Simulation summary

We ran transition-state theory on PBEsol on one Zr adatom at the triangular-microfaceted B step of the Pd(111) surface (remark: the same calculation in r2SCAN+rVV10 missed its lab check on barriers; the adatom is metastable, as it's lower once it enters or rearranges the surface; the program warned about an electronic state; the prefactor is assumed, and may be tenfold off; only a scale, as the barrier is under 3 kT) and found that its rate per path of descending the step by exchange (25 °C) is 2.8e+12 s⁻¹, its rate per path of descending the step by exchange (100 °C) is 2.8e+12 s⁻¹, its rate per path of descending the step by exchange (250 °C) is 2.8e+12 s⁻¹ and its rate per path of descending the step by exchange (400 °C) is 2.9e+12 s⁻¹. We ran transition-state theory on r2SCAN+rVV10 with PBEsol's prefactor on a single Zn adatom at an A step (with a square microfacet) of Rh(111) (remark: this method missed its lab check on barriers; the slab's magnetism may be an artefact; the prefactor is assumed, and may be tenfold off) and found that its rate per path of descending the step by exchange (25 °C) is 2.3 s⁻¹, its rate per path of descending the step by exchange (100 °C) is 570 s⁻¹, its rate per path of descending the step by exchange (250 °C) is 310000 s⁻¹ and its rate per path of descending the step by exchange (400 °C) is 1e+07 s⁻¹. We ran transition-state theory on RPBE with PBEsol's prefactor on a single Ta adatom at a B step (with a triangular microfacet) of Pt(111) (remark: the same calculation in r2SCAN+rVV10 missed its lab check on barriers; the adatom is metastable, as it's lower once it enters or rearranges the surface; the program warned about an electronic state; the prefactor is assumed, and may be tenfold off; only a scale, as the barrier is under 3 kT) and found that its rate per path of descending the step by exchange (100 °C) is 2.2e+11 s⁻¹, its rate per path of descending the step by exchange (250 °C) is 4.7e+11 s⁻¹ and its rate per path of descending the step by exchange (400 °C) is 7.2e+11 s⁻¹. When a single Sn adatom at a B step (with a triangular microfacet) of Cu(111) is calculated with transition-state theory on PBEsol with r2SCAN+rVV10's prefactor (remark: the same calculation in r2SCAN+rVV10 missed its lab check on barriers; the prefactor is assumed, and may be tenfold off), the rate per path of descending the step by exchange (25 °C) is 2.6e+10 s⁻¹ and the rate per path of descending the step by exchange (100 °C) is 5.5e+10 s⁻¹. When a single Ta adatom at a close-packed step of V(110) is calculated with transition-state theory on RPBE with PBEsol's prefactor (remark: the same calculation in r2SCAN+rVV10 missed its lab check on barriers; the adatom is metastable, as it's lower once it enters or rearranges the surface; the prefactor is assumed, and may be tenfold off), the rate per path of descending the step by exchange (25 °C) is 2.6e+10 s⁻¹ and the rate per path of descending the step by exchange (100 °C) is 5.7e+10 s⁻¹. When a single Ni adatom at a B step (with a triangular microfacet) of Ag(111) is calculated with transition-state theory on RPBE with r2SCAN+rVV10's prefactor (remark: the same calculation in r2SCAN+rVV10 missed its lab check on barriers; the prefactor is assumed, and may be tenfold off; only a scale, as the barrier is under 3 kT), the rate per path of descending the step by exchange (25 °C) is 3.9e+11 s⁻¹, the rate per path of descending the step by exchange (100 °C) is 5.5e+11 s⁻¹, the rate per path of descending the step by exchange (250 °C) is 8.1e+11 s⁻¹ and the rate per path of descending the step by exchange (400 °C) is 1e+12 s⁻¹. We ran transition-state theory on RPBE on one Mo adatom at the triangular-microfaceted B step of the Co(0001) surface (remark: the same calculation in r2SCAN+rVV10 missed its lab check on barriers; the search for paths was incomplete; a saddle lies slightly off the traced path; the prefactor is assumed, and may be tenfold off) and found that its rate per path of descending the step by exchange (25 °C) is 2.5e+10 s⁻¹ and its rate per path of descending the step by exchange (100 °C) is 6.7e+10 s⁻¹. We ran transition-state theory on r2SCAN+rVV10 with RPBE's prefactor on a single Rh adatom at a close-packed step of Ni(100) (remark: this method missed its lab check on barriers; the prefactor is assumed, and may be tenfold off) and found that its rate per path of descending the step by exchange (25 °C) is 0.036 s⁻¹, its rate per path of descending the step by exchange (100 °C) is 23 s⁻¹, its rate per path of descending the step by exchange (250 °C) is 35000 s⁻¹ and its rate per path of descending the step by exchange (400 °C) is 2e+06 s⁻¹. We ran transition-state theory on r2SCAN+rVV10 with PBEsol's prefactor on one Fe adatom at the triangular-microfaceted B step of the Ru(0001) surface (remark: this method missed its lab check on barriers; the program warned about an electronic state; the slab's magnetism may be an artefact; the prefactor is assumed, and may be tenfold off) and found that its rate per path of descending the step by exchange (25 °C) is 0.16 s⁻¹, its rate per path of descending the step by exchange (100 °C) is 76 s⁻¹, its rate per path of descending the step by exchange (250 °C) is 83000 s⁻¹ and its rate per path of descending the step by exchange (400 °C) is 4e+06 s⁻¹. We ran transition-state theory on r2SCAN+rVV10 on one Ru adatom at the triangular-microfaceted B step of the Re(0001) surface (remark: this method missed its lab check on barriers; the prefactor is assumed, and may be tenfold off) and found that its rate per path of descending the step by exchange (25 °C) is 8.8 s⁻¹, its rate per path of descending the step by exchange (100 °C) is 1900 s⁻¹, its rate per path of descending the step by exchange (250 °C) is 910000 s⁻¹ and its rate per path of descending the step by exchange (400 °C) is 2.8e+07 s⁻¹. We ran transition-state theory on RPBE with r2SCAN+rVV10's prefactor on a single Rh adatom at an A step (with a square microfacet) of Os(0001) (remark: the same calculation in r2SCAN+rVV10 missed its lab check on barriers; the prefactor is assumed, and may be tenfold off) and found that its rate per path of descending the step by exchange (25 °C) is 1.3e-09 s⁻¹, its rate per path of descending the step by exchange (100 °C) is 2.7e-05 s⁻¹, its rate per path of descending the step by exchange (250 °C) is 2.2 s⁻¹ and its rate per path of descending the step by exchange (400 °C) is 1200 s⁻¹. We ran transition-state theory on RPBE with r2SCAN+rVV10's prefactor on a single Zr adatom at a close-packed step of Mo(110) (remark: the same calculation in r2SCAN+rVV10 missed its lab check on barriers; the prefactor is assumed, and may be tenfold off) and found that its rate per path of descending the step by exchange (25 °C) is 0.0029 s⁻¹, its rate per path of descending the step by exchange (100 °C) is 2.7 s⁻¹, its rate per path of descending the step by exchange (250 °C) is 6500 s⁻¹ and its rate per path of descending the step by exchange (400 °C) is 490000 s⁻¹. We ran transition-state theory on r2SCAN+rVV10 on one Ir adatom at the triangular-microfaceted B step of the Au(111) surface (remark: this method missed its lab check on barriers; the adatom is metastable, as it's lower once it enters or rearranges the surface; functionals disagree on its spin; the prefactor is assumed, and may be tenfold off; only a scale, as the barrier is under 3 kT) and found that its rate per path of descending the step by exchange (25 °C) is 5.8e+11 s⁻¹, its rate per path of descending the step by exchange (100 °C) is 7.5e+11 s⁻¹, its rate per path of descending the step by exchange (250 °C) is 1e+12 s⁻¹ and its rate per path of descending the step by exchange (400 °C) is 1.2e+12 s⁻¹. We ran transition-state theory on PBEsol on a single Nb adatom at a close-packed step of Ta(110) (remark: the same calculation in r2SCAN+rVV10 missed its lab check on barriers; the prefactor is assumed, and may be tenfold off) and found that its rate per path of descending the step by exchange (25 °C) is 430000 s⁻¹, its rate per path of descending the step by exchange (100 °C) is 9.4e+06 s⁻¹, its rate per path of descending the step by exchange (250 °C) is 3.1e+08 s⁻¹ and its rate per path of descending the step by exchange (400 °C) is 2.2e+09 s⁻¹. We ran transition-state theory on RPBE with r2SCAN+rVV10's prefactor on a single Fe adatom at a close-packed step of Ir(100) (remark: the same calculation in r2SCAN+rVV10 missed its lab check on barriers; the prefactor is assumed, and may be tenfold off) and found that its rate per path of descending the step by exchange (25 °C) is 4.6e-13 s⁻¹, its rate per path of descending the step by exchange (100 °C) is 4.8e-08 s⁻¹, its rate per path of descending the step by exchange (250 °C) is 0.025 s⁻¹ and its rate per path of descending the step by exchange (400 °C) is 37 s⁻¹.